{"compound": "Ge-I", "system": "C–H defect pair (C_Ge–H_i), at the measured lattice, charge 0, spin 1/2, about C3v symmetry, nucleus: Ge with 4 Ge at 2.41 to 2.45 Å, 2.41 Å from the atom with the most spin, mean of 3 alike", "method": "DFT-HSE06", "remark": "the isotropic part lacks core polarization", "principal ⁷³Ge hyperfine value (smallest in size) [MHz]": 1.98, "principal ⁷³Ge hyperfine value (middle in size) [MHz]": 3.82, "principal ⁷³Ge hyperfine value (largest in size) [MHz]": 4.66}
{"compound": "Cl-modified Si(100) (10.2 Cl nm⁻² added to the bare p(2×2) buckled-dimer reconstruction)", "system": "one impact of a neutral 50 eV Ar atom, 0° incidence, targeted 0.1 Å from the highest atom, which is Cl, passing 0.10 Å from Cl 1.0 Å over the top and 1.68 Å from Si level with the top, 0 K slab, z positive into the surface from the host's highest atom", "method": "r2SCAN molecular dynamics", "remark": "one trajectory, not a mean", "kinetic energy of the projectile (at 0.8 fs) [eV]": 50.01, "kinetic energy of the projectile (at 5 fs) [eV]": 49.89, "kinetic energy of the projectile (at 9.2 fs) [eV]": 48.63, "kinetic energy of the projectile (at 13.6 fs) [eV]": 40.65, "kinetic energy of the projectile (at 18.9 fs) [eV]": 12.86, "kinetic energy of the projectile (at 20.3 fs) [eV]": 7.27}
{"compound": "amorphous In-Ga-Zn oxide (In:Ga:Zn = 1:3:2)", "system": "Ga atom (bonded to 4 O; to 5 O without the defect; 2.38 Å from the defect) at an O vacancy holding one H (charge -1; as H on metal; the missing O was bonded to 2 Ga and 2 Zn; nearest metals Ga at 1.8 Å, Zn at 2.2 Å, Ga at 2.4 Å, Zn at 3.3 Å and Ga at 3.6 Å)", "method": "HSE06 on r2SCAN geometries", "remark": "such values missed their lab check; a learned potential made the glass; metals trap two of the electrons, and in HSE06 such forms are almost never as stable as charge +1", "quadrupole coupling C_Q of ⁷¹Ga [MHz]": 22.1}
{"compound": "alpha-cristobalite SiO2 (101) surface carrying 4.9 × 10¹⁴ single silanols/cm²", "system": "band of the Hf-O stretch of OH bonded to Hf (mixed with the bend of OH bonded to Hf and Si; the 2nd highest in wavenumber of 3 such; one mode per cell) at the reacting site after the step O-Hf(C5H5)(OH)2* + H2O → O-Hf(OH)3* + CpH (earlier: HfCp(NMe2)3 binds at O-H and loses NMe2 as HNMe2, then H2O replaces the grafted group's NMe2 with OH, releasing HNMe2 (twice)), cell area 1.6 nm²", "method": "r2SCAN+rVV10", "remark": "the product may have lower forms; less sure, as it couples to atoms that were held", "share of the named motion in the band [%]": 63}
{"compound": "2H-AlN", "system": "Sc–Si defect pair (ScAl–SiAl), ground-state structure at each charge state q", "method": "DFT-HSE06", "remark": "not checked against measurements", "lowest principal value of the elastic dipole (positive if it expands the crystal) (charge -1, Fermi level at the valence band top) [eV]": 5.7, "middle principal value of the elastic dipole (positive if it expands the crystal) (charge -1, Fermi level at the valence band top) [eV]": 12.9, "highest principal value of the elastic dipole (positive if it expands the crystal) (charge -1, Fermi level at the valence band top) [eV]": 16.5}
{"compound": "sphalerite (ZnS)", "system": "Cr interstitial (Cr_i)", "method": "r2SCAN with HSE06 band edges", "remark": "a lower state may be missing; less sure for a partly filled d or f shell; a charge may not be stable; an unsure finite-size correction; the host's gap may be too narrow", "transition level above valence band (+3/+2) [eV]": 0.15, "transition level below conduction band (+3/+2) [eV]": 3.23}
{"compound": "CH3CHI* → CH2CHI* + H* on Pt(111)", "method": "harmonic transition-state theory on optB88-vdW//rev-vdW-DF2", "remark": "the same calculation in rev-vdW-DF2 missed its lab check on barriers", "log10 of the forward rate constant in s⁻¹ (200 °C)": 3.0, "log10 of the forward rate constant in s⁻¹ (300 °C)": 4.7, "log10 of the forward rate constant in s⁻¹ (400 °C)": 5.9, "log10 of the backward rate constant in s⁻¹ (300 °C, per site at unit coverages)": 4.9}
{"compound": "the aqueous cleavage of the Ti-N bond of Ti(NH2)3-NHTi(NH2)3 (a cluster model of a nitrogen-rich nitride of Ti) by HF2⁻", "system": "3 further explicit waters, etchant at 1 mol/L, a path on which the metal first binds the new group", "method": "LC-ωPBE-D3(BJ)/SMD//B3LYP-D4", "remark": "this method missed its lab check; the change with temperature is unreliable; rough, as its top isn't a saddle; the metal has fewer neighbors than in many solids, so may react far more easily than its film; the metal may hold too few waters; ωB97M-V's barriers on metals are below measured ones; forms with a further bridge, which can be much lower, were left out", "log10 of the Eyring rate per bond in s⁻¹ (80 °C, 1 mol/L of etchant)": 5.6}
{"compound": "the reaction Ti(HN(CH3)2)(N(CH3)2)2Cp(NH)* → Ti(N(CH3)2)2Cp(NH)* + HN(CH3)2* on N/Ti-terminated TiN(100)", "method": "harmonic transition-state theory on r2SCAN+rVV10//rev-vdW-DF2", "remark": "the same calculation in rev-vdW-DF2 missed its lab check on barriers; only an estimate, as no saddle converged", "log10 of the forward rate constant in s⁻¹ (200 °C)": 11.3, "log10 of the forward rate constant in s⁻¹ (300 °C)": 11.8, "log10 of the forward rate constant in s⁻¹ (400 °C)": 12.2, "log10 of the backward rate constant in s⁻¹ (300 °C, per site at unit coverages)": 6.1}
{"compound": "GaN(0001), with three F for every four top Ga atoms, after adsorbing 7.6 HF per nm²", "system": "removal of one surface atom as NH3(g), 1.05 nm² cell", "method": "RPBE//r2SCAN+rVV10", "remark": "not checked against measurements; a rebuilt layer, which a real surface needn't reach; an upper bound; the polar slab has an unscreened field", "removal energy (at the easiest site found, with any ligands taken from the surface) [eV]": 1.18}
{"compound": "polar orthorhombic (Pca21) ZrO2 with La on 3.12% of the cation sites and V on 3.12% of the cation sites", "system": "stress-free, one quasi-random Zr30LaVO64 cell, lowest unconstrained path found for polarization reversal in 32 formula units", "method": "HSE06 on r2SCAN+rVV10 geometries", "calculated band gap (at the transition state) [eV]": 3.8}
{"compound": "Ni3Si", "space_group": "Pm-3m, no. 221", "system": "substitutional Sn impurity at the Ni site (SnNi)", "method": "DFT-r2SCAN", "remark": "not checked against measurements", "solution energy (against bulk Sn and bulk Ni) [eV]": 1.97}
{"compound": "baddeleyite-type HfO2", "system": "substitutional Ca impurity at the Hf site (CaHf), charge -1, spin 1/2, about C1 symmetry, nucleus: Hf with 7 O at 2.05 to 2.24 Å, 3.84 Å from the atom with the most spin", "method": "PBEsol on HSE06 geometries", "remark": "this charge is never the stable one; the isotropic part lacks core polarization", "isotropic ¹⁷⁷Hf hyperfine coupling a [MHz]": -3.64, "axial ¹⁷⁷Hf hyperfine coupling b (A∥ = a + 2b) [MHz]": -0.06}
{"compound": "Zr at a Σ = 13 (510)[001] symmetric tilt GB in face-centred cubic Cu", "system": "A = 0.98 nm² per solute", "method": "DFT-PBEsol", "remark": "only its sign in r2SCAN was checked against measurements", "Rice-Wang change in the work of separation per solute atom (negative if embrittling) (solute left where the cleavage finds it) [eV]": 1.41}
{"compound": "rhombohedral Bi2Se3", "space_group": "R-3m, no. 166", "system": "substitutional Ge impurity at the Se site (GeSe), Wyckoff position 6c, coordinated by 3 Bi at an average distance of 2.85 Å", "method": "r2SCAN+rVV10", "remark": "this charge state isn't settled", "distance from the Ge atom to its nearest neighbour, Bi (charge -1) [Å]": 2.82, "displacement of the Ge atom from the lattice site (charge -1) [Å]": 0.36, "distance from the Ge atom to its nearest neighbour, Bi (charge -2) [Å]": 2.83, "displacement of the Ge atom from the lattice site (charge -2) [Å]": 0.43}
{"compound": "zinc blende ZnS with Mg on 16.7% of the cation sites", "system": "stress-free, one quasi-random Zn40Mg8S48 cell", "method": "HSE06 on r2SCAN+rVV10 geometries", "remark": "this method missed its lab check", "calculated band gap (counting any defect levels) [eV]": 3.6}
{"compound": "diffusion of N toward the bulk at the Si/Ti-terminated TiSi(210) surface", "system": "axes b < c < a, the most weakly bound atom of an adsorbed layer of 10.3 N atoms/nm² (10 per cell), with the others left on the surface, from its most stable site on the surface to that up to 2.15 Å deep", "method": "r2SCAN+rVV10 on rescaled rev-vdW-DF2 geometries", "remark": "not checked against measurements; the layer reconstructs the surface, and other reconstructions may be lower; metastable, as a structure with one of the layer's atoms under the surface lies lower; not the effective barrier, as the route passes a lower minimum that would trap the atom", "energy of the saddle point relative to the starting site (without zero-point energy) [eV]": 1.97}
{"compound": "SiH2Cl2 adsorbed on chlorinated α-Al2O3(0001), with 5.1 terminal Cl and 5.1 bridging OH per nm²", "system": "coverage 0.73 per nm², intact", "method": "RPBE-D3//r2SCAN+rVV10", "remark": "not checked against measurements", "adsorption energy (negative if bound) [eV]": -0.20}
{"compound": "bare Ni(111) surface", "system": "ordered monolayer of the carboxylic acid C12H24O3 (R-COOH → RCOO* + ½ H2, R = 11-hydroxyundecyl), 3.85 molecules/nm², 1 per cell", "method": "rev-vdW-DF2", "remark": "this kind of calculation missed its lab check; such tilts were far too large", "tilt of the tails from the surface normal [degrees]": 47}
{"compound": "surface dissociation step CH3CH2CH2CH3* + * → CH3CH2CH2CH2* + H* on Co/Si-terminated CoSi2(110)", "method": "rev-vdW-DF2", "C-H distance in the transition state (breaking bond) [Å]": 1.71, "magnitude of the transition state's imaginary frequency (rigid slab) [cm-1]": 767, "net Bader charge on the adsorbate in the transition state [e]": -0.28, "zero-point correction to the forward barrier [eV]": -0.11}
{"compound": "gas-phase dissociative ionization e⁻ + CoCp(NMe3) → Co(NMe3) + Cp⁺ + 2 e⁻", "method": "ωB97M-V//ωB97X-D3(BJ)", "remark": "not checked against measurements", "thermochemical threshold energy at 0 K [eV]": 11.80}
{"compound": "Mo_i in amorphous WO3", "system": "charge state +6, averaged over the lowest-energy site in each cell", "method": "DFT-r2SCAN", "remark": "this method missed its lab check; a learned potential made the glass", "distance from Mo to its nearest atom [Å]": 1.71}
{"compound": "MoP", "space_group": "P-6m2, no. 187", "system": "B interstitial (B_i), B at the most stable site, with 3 P and 6 Mo neighbors, relative to α-rhombohedral boron", "method": "r2SCAN+rVV10 on rescaled r2SCAN geometries", "remark": "not checked against measurements", "solution energy (without zero-point energy) [eV]": 2.45}
{"compound": "amorphous In-Ga-Zn oxide (In:Ga:Zn = 2:1:2)", "system": "In atom (bonded to 5 O; 3.16 Å from the defect) at interstitial H (charge +1; as a hydroxyl; nearest metals Zn at 2.5 Å, Zn at 2.5 Å, Ga at 2.5 Å, In at 2.7 Å and In at 3.2 Å)", "method": "DFT-r2SCAN", "remark": "such values missed their lab check, which had only other elements; a learned potential made the glass", "quadrupole coupling C_Q of ¹¹⁵In [MHz]": -259, "field-gradient asymmetry η": 0.85}